Simulation summary

Ba₂CuO₅C in P4̄2₁m, no. 113 / r²SCAN / largest atomic magnetic moment: 0.49 μB / magnetization: 0.00 T / lowest energy among non-FM spin configurations, referenced to FM: -56 meV per magnetic atom